First-principles data

## tetragonal FeSb₂O₆ (P4₂/mnm), double counting: following, kelvin: 600
PBEsol+DMFT at 600 K results
percentage of magnetic-ion-derived states at the poorer edge of the DMFT gap Eg, reported as 0 if Eg is zero or set by a wide band: 11 %

## orthorhombic barium orthosilicate, (001) facet
r²SCAN results
surface energy per unit area: 0.7 J/m2

## hexagonal SnSc₃N₂ (P6₃/mmc)
r²SCAN results
calculated band-gap energy: 0.0 eV

## trigonal Mn₃Ta (P3m1)
GGA-PBEsol results
bulk modulus K: 261 GPa

## Sr2YbTaO6 (P21/c)
r²SCAN results
calculated band-gap energy: 1.0 eV

## SrBi2Te4 (Pnma)
an optimally tuned hybrid (PBE-based) results
tuned fraction of short-range exact exchange: 27.3 %
spread of the Wannier function used for tuning: 3.73 Å²

## hexagonal Al₅C₃N (P6₃mc)
r2SCANh results
magnetization M: 0.0 μB/atom

## rhombohedral TaInO₃ (R3̄)
r2SCAN+rVV10 results
E_form: -2.4 eV atom⁻¹

## monoclinic MoScO₂ (P2₁/m), spin-restricted
r²SCAN results
average volume per atom: 13 A^3/atom

## monoclinic GeSi₂As₃ (C2/m)
r2SCAN+D4 results
modulus of rigidity: 22 GPa
modulus of elasticity in tension: 54 GPa

## Ca3N2 (Ia-3)
HSE results
calculated Eg^dir: 2.12 eV
measured: band gap = 1.55 eV (α, anti-bixbyite)

## orthorhombic Zn₂CaF₆ (Pnma)
r²SCAN results
E_form: -3.1 eV atom⁻¹